Y4Ir7Pb6 intermetallic in Im-3m, cubic, uniaxial strain ∥ [001]: -0.5% by r2SCAN meta-GGA → crystallographic density Dx 14.03 g/cc, mean NN distance 2.853 Å, shortest Ir nearest-neighbour distance 2.756 Å, maximum distance from Ir to its first-shell neighbors 3.144 Å, mean lateral strain ε_lat 0.134 %
Cd2SeTe in P4/nmm, tetragonal by r²SCAN+rVV10 → crystallographic density Dx 7.060 g/cc, mean NN distance 2.822 Å, lattice parameter along the a axis 4.149 Å, cell parameter along the c axis 11.79 Å, mean distance between the cadmium site and the 3 closest atoms 2.888 Å
manganese palladium bismuth antimonide Mn2Pd12BiSb in I4/mmm, tetragonal, (101)-layered antiferromagnetic order by r2SCAN meta-GGA → crystallographic density Dx 11.24 g/cc, mean NN distance 2.782 Å
potassium tantalum nitride KTaN2 in Fd-3m, cubic by HSE06 hybrid DFT → crystallographic density Dx 4.780 g/cc, mean NN distance 2.350 Å, lattice parameter along the a axis 8.834 Å, mean distance between the tantalum site and the 4 closest atoms 1.913 Å
CdAu5Zn2 intermetallic in I4/mmm, tetragonal by r2SCAN meta-GGA → crystallographic density Dx 14.90 g/cc, mean NN distance 2.817 Å, lattice parameter along the a axis 6.697 Å, cell parameter along the c axis 6.103 Å, mean distance between the gold site and the 14 closest atoms 3.002 Å
BaLaPt intermetallic in P4/nmm, tetragonal by DFT (PBEsol) → crystallographic density Dx 7.978 g/cc, mean NN distance 2.972 Å, lattice parameter along the a axis 5.238 Å, mean distance between the lanthanum site and the 4 closest atoms 2.917 Å
CaAuHg3 in I4mm by DFT (PBEsol) → crystallographic density Dx 11.69 g/cc, mean NN distance 2.853 Å, lattice parameter along the a axis 4.219 Å, cell parameter along the c axis 13.39 Å, average first-shell bond length around the Hg site 2.935 Å
Al2Ga4N5Sb in Cm, monoclinic by r2SCAN meta-GGA → crystallographic density Dx 5.337 g/cc, mean NN distance 1.970 Å, lattice parameter along the a axis 12.15 Å, b 3.193 Å, cell parameter along the c axis 8.555 Å, angle β between the conventional lattice vectors a and c 100.2 deg
tantalum digermanide in Pnma, orthorhombic by r2SCAN meta-GGA → crystallographic density Dx 10.73 g/cc, mean NN distance 2.628 Å, lattice parameter along the a axis 6.490 Å, b 3.480 Å, cell parameter along the c axis 8.944 Å, mean distance between the tantalum site and the 9 closest atoms 2.747 Å [lab value: TaGe2 (CrSi2 type, P6222): density 11.392 g/cm³ (X-ray density)]
HgMg7S6Se2 in P3m1, trigonal by HSE06 hybrid DFT → crystallographic density Dx 3.127 g/cc, mean NN distance 2.472 Å, lattice parameter along the a axis 4.082 Å, cell parameter along the c axis 26.54 Å, mean distance between the mercury site and the 4 closest atoms 2.546 Å
zirconium tantalum germanide Zr2Ta2Ge3 in C2/m, monoclinic by r2SCAN meta-GGA → crystallographic density Dx 9.872 g/cc, mean NN distance 2.688 Å, lattice parameter along the a axis 10.57 Å, b 3.679 Å, cell parameter along the c axis 7.127 Å, angle β between the conventional lattice vectors a and c 112.4 deg
platinum palladium germanide PtPd2Ge4 in R-3m, rhombohedral by r2SCAN meta-GGA → crystallographic density Dx 9.464 g/cc, mean NN distance 2.547 Å, lattice parameter along the a axis 3.946 Å, cell parameter along the c axis 27.26 Å, mean distance between the palladium site and the 8 closest atoms 2.625 Å
hafnium zirconium molybdenum telluride HfZrMoTe6 in P3m1, trigonal by r²SCAN+rVV10 → crystallographic density Dx 7.267 g/cc, mean NN distance 2.840 Å, lattice parameter along the a axis 3.845 Å, cell parameter along the c axis 20.19 Å, mean distance between the molybdenum site and the 6 closest atoms 2.780 Å
Mn2Pt3Pd3 intermetallic in P1, triclinic by DFT (PBEsol) → crystallographic density Dx 14.69 g/cc, mean NN distance 2.608 Å, lattice parameter along the a axis 2.739 Å, b 4.774 Å, cell parameter along the c axis 8.917 Å, mean distance between the palladium site and the 12 closest atoms 2.728 Å
niobium tungsten zirconium sulfide NbWZr2S8 in P3m1, trigonal by r²SCAN+D3(BJ) → crystallographic density Dx 4.825 g/cc, mean NN distance 2.505 Å, lattice parameter along the a axis 3.399 Å, cell parameter along the c axis 24.61 Å, mean distance between the niobium site and the 6 closest atoms 2.489 Å
MgZnLa2In2 intermetallic in Cmcm, orthorhombic by r2SCAN meta-GGA → crystallographic density Dx 5.946 g/cc, mean NN distance 3.044 Å, lattice parameter along the a axis 16.11 Å, b 6.425 Å, cell parameter along the c axis 6.447 Å
U2Ru3Al intermetallic in P6_3/mmc, hexagonal by DFT (PBEsol) → crystallographic density Dx 13.61 g/cc, mean NN distance 2.547 Å, lattice parameter along the a axis 5.528 Å, cell parameter along the c axis 7.436 Å, mean distance between the ruthenium site and the 12 closest atoms 2.832 Å
cadmium tin phosphide in P-4m2, tetragonal by r2SCAN meta-GGA → crystallographic density Dx 4.779 g/cc, mean NN distance 2.544 Å [lab value: CdSnP2 (chalcopyrite, I-42d): density 4.86 g/cm³ (from lattice constants)]
La4PtCu2Pd intermetallic in Pmm2, orthorhombic by r2SCAN meta-GGA → crystallographic density Dx 8.041 g/cc, mean NN distance 2.958 Å, lattice parameter along the a axis 4.000 Å, b 4.615 Å, cell parameter along the c axis 11.01 Å, mean distance between the copper site and the 9 closest atoms 3.056 Å
titanium carbide Ti6C in P-31m, trigonal by r2SCAN meta-GGA → crystallographic density Dx 4.488 g/cc, mean NN distance 2.104 Å, lattice parameter along the a axis 5.147 Å, cell parameter along the c axis 4.826 Å, average first-shell bond length around the Ti site 2.104 Å
CaRh3Ga2 in P6/mmm by r2SCAN meta-GGA → crystallographic density Dx 7.904 g/cc, mean NN distance 2.610 Å, lattice parameter along the a axis 5.605 Å, cell parameter along the c axis 3.770 Å, mean distance between the gallium site and the 6 closest atoms 2.484 Å
magnesium lanthanum iron sulfide MgLa2FeS6 in R-3, rhombohedral by DFT (PBEsol) → crystallographic density Dx 4.664 g/cc, mean NN distance 2.409 Å, lattice parameter along the a axis 6.827 Å, cell parameter along the c axis 14.56 Å, mean distance between the sulfur site and the 2 closest atoms 2.388 Å
LuMn2Sn2 intermetallic in I4/mmm, tetragonal by r2SCAN meta-GGA (remark: not the ground state) → crystallographic density Dx 7.890 g/cc, mean NN distance 2.821 Å, lattice parameter along the a axis 4.252 Å, cell parameter along the c axis 12.16 Å, mean distance between the tin site and the 5 closest atoms 2.710 Å
Al3CoNi intermetallic in P3m1, trigonal by r2SCAN meta-GGA → crystallographic density Dx 4.909 g/cc, mean NN distance 2.409 Å, lattice parameter along the a axis 3.993 Å, cell parameter along the c axis 4.865 Å, mean distance between the cobalt site and the 11 closest atoms 2.518 Å
zinc orthostannate in C2/m, monoclinic by r2SCAN meta-GGA → crystallographic density Dx 5.964 g/cc, mean NN distance 1.939 Å, lattice parameter along the a axis 10.92 Å, b 3.234 Å, cell parameter along the c axis 5.221 Å, angle β between the conventional lattice vectors a and c 108.9 deg [lab value: Zn2SnO4 (spinel, Fd-3m): density 6.393 g/cm³ (X-ray density)]
RhPt3 intermetallic in Pm-3m, cubic, (001) biaxial strain, ε = -1.2% by r2SCAN meta-GGA → crystallographic density Dx 19.35 g/cc, mean NN distance 2.729 Å, shortest Pt nearest-neighbour distance 2.729 Å, maximum distance from Pt to its first-shell neighbors 2.766 Å, out-of-plane strain ε⊥ for the (001) orientation 1.500 %
Cr3Si in Pm-3n, +1% biaxial strain in the (001) plane by r2SCAN meta-GGA → crystallographic density Dx 6.737 g/cc, mean NN distance 2.308 Å, shortest Cr nearest-neighbour distance 2.224 Å, maximum distance from Cr to its first-shell neighbors 2.759 Å, out-of-plane strain ε⊥ for the (001) orientation -0.563 % [lab value: unstrained Cr3Si (Pm-3n): density 6.46 g/cm³ (X-ray density)]
yttrium titanium hydride YTiH6 in Fm-3m, cubic by r2SCAN meta-GGA → crystallographic density Dx 1.997 g/cc, mean NN distance 1.844 Å, lattice parameter along the a axis 7.802 Å, mean distance between the hydrogen site and the 2 closest atoms 1.951 Å
hafnium tantalum aluminum carbide Hf3TaAl2C2 in P-6m2, hexagonal by r2SCAN meta-GGA → crystallographic density Dx 10.41 g/cc, mean NN distance 2.406 Å, lattice parameter along the a axis 3.206 Å, cell parameter along the c axis 28.47 Å
manganese gallium germanide MnGaGe in P4/nmm, tetragonal, (100)-layered antiferromagnetic order by r2SCAN meta-GGA → crystallographic density Dx 6.743 g/cc, mean NN distance 2.537 Å
O2Sb2Te in I4/mmm, tetragonal by DFT (PBEsol) → crystallographic density Dx 7.332 g/cc, mean NN distance 2.477 Å, lattice parameter along the a axis 3.854 Å, cell parameter along the c axis 12.29 Å, mean distance between the antimony site and the 4 closest atoms 2.269 Å
rock-salt cobalt(II) oxide in Fm-3m, cubic, (110) biaxial strain, ε = -1.6% by DFT (PBEsol) (remark: not the ground state) → crystallographic density Dx 6.900 g/cc, mean NN distance 2.046 Å, shortest Co nearest-neighbour distance 2.046 Å, maximum distance from Co to its first-shell neighbors 2.100 Å, out-of-plane strain ε⊥ for the (110) orientation 3.542 % [lab value: unstrained CoO (rock salt, Fm-3m): density 6.44 g/cm³ (303 K, X-ray density)]